Calculated properties

Q: What does DFT (r2SCAN) give for 2H-copper(I) gallium oxide?
A: The transverse speed of sound in a polycrystal is 3.252 km/s and the elastic Debye temperature is 488.7 K.

Task: estimate the hybrid DFT (HSE06) result for LiBiSSe [R3m].
Answer: calculated band gap 1.81 eV

Task: estimate the rVV10 result for F4MoN2 [P-1].
Answer: net magnetic moment 0.29 μB/atom

Task: estimate the hybrid DFT (HSE06) result for ordered K2Sn0.5Ge0.5SeTe [Pm].
Answer: calculated band gap 1.37 eV

Task: estimate the DFT (r2SCAN) result for ordered Rh3As0.5P1.5 [Fmm2].
Answer: density 9.153 g/cm³, mean distance to the nearest neighbour 2.330 Å, lattice constant a 6.650 Å, lattice constant b 6.848 Å, lattice constant c 12.51 Å and mean distance from P to its 7 nearest neighbours 2.405 Å

Q: What does DFT (PBEsol) give for B2In2O4SSe [Cm]?
A: The lowest optical phonon at the zone centre (negative if imaginary) is 39.77 cm⁻¹, the mean electronic relative permittivity is 4.913 and the long-wavelength refractive index (mean over directions) is 2.217.

Task: estimate the hybrid DFT (HSE06) result for GaMnSn [I4mm] (on the lattice of MnAlSn).
Answer: lowest optical phonon at the zone centre (negative if imaginary) 148.7 cm⁻¹

Task: estimate the HISS result for ordered Ba2Al0.5Ga0.5Te4 [Pm].
Answer: calculated band gap 0.00 eV

Task: estimate the PBE0+SOC result for CdIn4P4Se [R3m] (+2.4% shear strain between [1-100] and [11-20]).
Answer: calculated band gap 1.77 eV

Q: What does SevenNet-l3i5 (machine-learned potential) give for C4MoTi6V [R3m]?
A: The bulk modulus is 177 GPa.

Q: What does hybrid DFT (HSE06) give for Cu3PSe4 [P-43m] (+1% biaxial strain in the (001) plane, other dimensions held)?
A: The energy relative to the unstrained cell is 1.761 meV/atom and the mean in-plane stress, positive in tension is 1.319 GPa.

Task: estimate the DFT (PBEsol) result for Mo2Ru2CoIrSi6 [Fmm2] (+2.4% shear strain between [010] and [001]) (remark: without LO-TO splitting).
Answer: highest zone-center phonon frequency 379 cm-1

Task: estimate the mBEEF result for AgBr6Ca2Li [R3] (+3% uniaxial strain along [1-100]).
Answer: calculated band gap 4.10 eV

Q: What does hybrid DFT (HSE06) give for Nb2Pd [Fmmm] (+1% biaxial strain in the (100) plane, other dimensions held)?
A: The calculated band gap is 0.00 eV.

Task: estimate the PBEsol+D3(BJ) result for InGa2As2Sb [Cm] (remark: doubtful: it includes the strain energy of another functional's geometry).
Answer: formation energy -0.10 eV/atom

Task: estimate the DFT (LDA) result for ordered CaS0.5Se0.5 [R-3m] (+1.5% uniaxial strain along [0001], other dimensions held).
Answer: energy relative to the unstrained cell 1.679 meV/atom and uniaxial stress, positive in tension 1.561 GPa

Task: estimate the SevenNet-l3i5 (machine-learned potential) result for MgCd2S2Te [P3m1] (+4.5% biaxial strain in the (0001) plane, other dimensions held) (remark: without LO-TO splitting).
Answer: highest zone-center phonon frequency 263 cm-1

Task: estimate the PBEsol+D3(BJ) result for GaNaTe2 [P-4m2].
Answer: formation energy -0.42 eV/atom

Task: estimate the HSEsol result for Ca2Cl2Te [P-3m1] (on the lattice of Sr2TeCl2).
Answer: calculated band gap 3.52 eV

Task: estimate the DFT (r2SCAN) result for Y6Al2N [Fm-3m].
Answer: volume 24.6 Å³/atom

Experimentally, unstrained AlN (wurtzite, P63mc) has a band gap of 6.3 eV (298 K).
Task: estimate the DFT (PBEsol) result for aluminium nitride (AlN) (+1.12% shear strain between [0001] and [11-20]).
Answer: calculated smallest direct gap 4.106 eV

Task: estimate the DFT (PBEsol) result for ordered In0.4Al0.6As0.4Sb0.6 [R3m].
Answer: volume 28.7 Å³/atom

Q: What does hybrid DFT (HSE06) give for Hg2MgTe6Zn3 [P3m1] (-1.2% uniaxial strain along [0001])?
A: The volume is 31.7 Å³/atom.

Task: estimate the HISS result for tungsten sulfide tetrachloride (WSCl4) [P-1] (at 1.5 GPa).
Answer: calculated smallest direct gap 3.076 eV

Task: estimate the hybrid DFT (HSE06) result for CoIrNi2Si6W2 [Fmm2].
Answer: calculated band gap 0.00 eV

Q: What does AM05 give for AlBGaP3 [P3m1] (-0.75% biaxial strain in the (0001) plane)?
A: The volume is 17.1 Å³/atom.

Q: What does optB86b-vdW give for AlMoTaTi3 [I4/mmm]?
A: The volume is 16.4 Å³/atom.

Task: estimate the DFT (LDA) result for ZrGeO4 [I41/a].
Answer: formation energy -2.96 eV/atom

Q: What does optPBE-vdW give for Ba2PbSSe3Sn [Pm]?
A: The mean electron effective mass is 0.27 m_e.

Task: estimate the DFT (r2SCAN) result for ordered Hf0.5Zr1.5Pd [P4mm].
Answer: volume 19.8 Å³/atom

Task: estimate the PET-OMat-S (machine-learned potential) result for GeIrPdSi [P4mm].
Answer: volume 15.1 Å³/atom

Q: What does DFT (r2SCAN) give for ordered In0.25Al0.75P0.5Sb0.5 [Cm] (-1% biaxial strain in the (001) plane)?
A: The lowest optical phonon at the zone centre (negative if imaginary) is 53.83 cm⁻¹.